DFT (PBEsol) run on WCo₃Al₂ (space group P4/mmm, no. 123), under biaxial strain of -1.5% in the (001) plane finished: V/N = 11.5 Å³/atom